Simulation summary

Task: estimate the RPBE//rev-vdW-DF2 result for the surface reaction cyclo[C(CH(CH3)2)CHCHC(CH3)(O)CHCH](a) → cyclo[C(C(CH3)2)CHCHC(CH3)(O)CHCH](a) + H(a) on the Ru(10-11) facet (remark: not checked against measurements).
Answer: reaction energy for separately adsorbed reactants and products -0.10 eV